Calculated properties

Within phonons at Γ and the response to a field (r2SCAN), O14SrTa8 in Pbam is found to have a static permittivity, as AMSET was given it of 29.2 and a polar phonon's effective energy of 47 meV.
Within DFT (r2SCAN), As3Ba2Y in C2/m is found to have a net magnetic moment of 0.00 μB/atom.
Within DFT (r2SCAN), MgNiP in Pnma is found to have a phonon-limited resistivity at 300 K of 31.5 μΩ cm.
Within DFT (r2SCAN), LaWN3 in R3c is found to have an electronic permittivity by r2SCAN of 11.76.
DySnO3Cl in C2/m was studied in r2SCAN+rVV10, where its volume equals 15.9 Å³/atom.
Within Boltzmann equation in r2SCAN, BaGa2Mg2N4 in Cm is found to have a share of the lattice thermal conductivity that is tunnelling between modes at 300 K by the Boltzmann equation in r2SCAN of 2.07 %, a ratio of the best direction's lattice thermal conductivity to the worst's at 300 K by the Boltzmann equation in r2SCAN of 1.88, a lattice thermal conductivity in its worst direction at 300 K by the Boltzmann equation in r2SCAN of 5.92 W/(m K), a mean width of the phonons, as a share of their frequency, at 300 K by the Boltzmann equation in r2SCAN of 1.32 %, a mean lattice thermal conductivity at 300 K by the Boltzmann equation in r2SCAN of 8.20 W/(m K) and a mean lattice thermal conductivity in r2SCAN at 300 K in grains of 20 nm of 2.92 W/(m K).
Al2Ge2Mg in P-3m1 was studied in DFT (r2SCAN), where its shear modulus equals 38 GPa and its Young's modulus equals 96 GPa.
Within Meep, on r2SCAN, CaFe2O4-type NaO4Ru2 is found to have a contrast of the mask's dense lines of 99.8 % and a mask's difference in best focus between two pitches of 11.5 nm.
CGa3N3Si in P3m1 was studied in an optimally tuned hybrid with spin-orbit coupling, where its calculated band gap equals 3.81 eV.
Within DFT (r2SCAN), the catangasite (12-31) surface in P321 is found to have a surface energy of 1.27 J/m2.
Within DFT (r2SCAN), the (001) surface of CuScSe2 in C2/m is found to have a surface energy of 0.27 J/m2.
KO6SV in P21/c was studied in r2SCAN+U, where its net magnetic moment equals 0.00 μB/atom.
ordered Sr0.25Ca0.75O in Cmmm (carriers: electrons) was studied in a model fitted to full electron-phonon transport (PBEsol, on bands fitted to HSE06's), where its best power factor with electrons, as a mean over directions, by a model fitted to full matrix elements equals 6.7 μW/(cm K²).
Within G0W0 from r2SCAN (with r2SCAN's spin-orbit coupling added), Ba2OTe in P4/nmm is found to have a calculated least direct gap by G0W0 with spin-orbit coupling of 1.93 eV and a calculated excess of the least direct gap over the band gap by G0W0 with spin-orbit coupling of 0.09 eV.
CdI4Li2 in Pnma was studied in hybrid DFT (HSE06), where its calculated least direct gap equals 3.82 eV and its calculated band gap with spin-orbit coupling equals 3.46 eV.
Within MPB, on r2SCAN with the gap of HSE06, As2CdGeK in P-1 is found to have a least pitch of two waveguides at 1310 nm of 926 nm.
the sodium zinc antimonide (001) surface in P4/nmm was studied in DFT (r2SCAN), where its work function equals 2.79 eV.
GaTe2Y in P21/m was studied in a fit to the RPA's screening (on r2SCAN's bands), where its inverse range of the screening equals 1.24 Å⁻¹.
ScMg2Cu in I4/mmm (spin-orbit: if heavy) was studied in DFT (r2SCAN), where its resistivity at 300 K of a square wire 8 nm wide in r2SCAN, with any correction for spin-orbit coupling equals 31.8 μΩ cm.
Lu3Pd4 in R-3 was studied in DFT (r2SCAN), where its net magnetic moment equals 0.00 μB/atom.
Within DFT (r2SCAN), AlCaO4Sm in I4mm is found to have a volume of 11.5 Å³/atom.
Within r2SCAN+rVV10, La2O2Te in P-3m1 is found to have a net magnetic moment of 0.00 μB/atom.
La4Ir3Ge in Pmm2 was studied in DFT (r2SCAN), where its density equals 10.11 g/cm³, its energy above competing phases equals 53 meV/atom, its cohesive energy equals 5.92 eV/atom and its states at Fermi level equals 0.51 per eV per atom.
Within r2SCAN+rVV10, CuIn2LiSe4 in I-4 is found to have a lattice thermal conductivity in its best direction at 300 K by the Boltzmann equation in r2SCAN of 5.96 W/(m K).